First-principles data

r²SCAN predicts that a (21̄1̄2)-oriented Ta₂Ge₃Si surface (P3₁12, trigonal) has a surface energy γ of 1.60 J/m2.
r²SCAN gives Pd₇Au (Fm3̄m, cubic) a mass per unit volume of 12.79 g cm⁻³, an energy relative to competing phases of 5 meV atom⁻¹, an E_coh per atom of 4.03 eV/atom and a D(EF) of 1.21 per eV per atom.
G0W0@r2SCAN gives InNbF8 (P1) a calculated QP gap at the G0W0 level of 8.57 eV.
DD-RSH-CAM with spin-orbit coupling gives Sr₂HfSiO₆ (Fm3̄m, cubic) a calculated band gap Eg of 7.34 eV.
r2SCAN, against HSE06's band edges gives a Cl monovacancy in AcWO₄Cl (C2/m, monoclinic) a donor ionization energy of 0.81 eV and a deepest defect level measured from the nearest band edge of 0.81 eV.
r2SCAN+rVV10 gives Hg(HF)₂(OH)F (P2₁/m, monoclinic) a net magnetic moment μ of 0.00 μB per atom.
r2SCAN+rVV10 gives Ca₃TeSeS (P6₃mc, hexagonal) a shear modulus of elasticity of 35 GPa and an E-modulus of 86 GPa.
r²SCAN predicts that LiYMg₆ (P4̄3m, cubic) has an enthalpy of formation of 0.00 eV/atom.
GGA-PBEsol gives Hf2N2Te (P-3m1) a mass per unit volume of 10.64 g cm⁻³, an energy relative to competing phases of 3 meV atom⁻¹ and a D(EF) of 0.12 per eV per atom.
r²SCAN predicts that PbSc₂O₄ (Pnma, orthorhombic) has an enthalpy of formation of -3.03 eV/atom.
r2SCAN+rVV10 gives Ca₈O₇(O₂) (Immm, orthorhombic) a cell volume per atom of 13.6 Å³/atom.
r2SCAN+rVV10 gives Ni₇PtGa₁₆S₃₂ (C2/m, monoclinic) an enthalpy of formation of -0.72 eV/atom.
r²SCAN gives CdAl2O4 (Pnma) a shear modulus of elasticity of 113 GPa and an E-modulus of 289 GPa.
r²SCAN predicts that a (0001)-oriented TiNb₂Co₂NiSi₃ surface (P3m1, trigonal) (non-spin-polarized) (remark: may be polar) has a surface energy γ of 2.36 J/m2.
G0W0 with spin-orbit coupling gives Sr₃P₂O (R3̄c, rhombohedral) a calculated band gap Eg of 2.46 eV.
r²SCAN gives indium gallium zinc oxide (P2/m, monoclinic) an enthalpy of formation of -1.89 eV/atom.